Ni$_2$CoFe (P4mm), (110) face, t$_{film}$ = 6.9 Å by DFT-LDA -> work function 4.59 eV
Mo$_2$SSe$_3$ (P3m1), Nb incorporated on the Mo sublattice (next to 6 Se), doped with 12.5% niobium by HSE06 hybrid DFT -> calculated widest gap near the Fermi level 0.644 eV, calculated gap between filled and empty levels 0.000 eV
Al$_6$Co (C2/m), (100) face, t$_{film}$ = 8.6 Å by MACE-MPA-0 (machine-learned potential) -> surface energy 0.69 J/m²
TaVO5 (P21/m), (010) surface, 7.5 Å film by SevenNet-l3i5 (machine-learned potential) -> surface energy 0.54 J/m²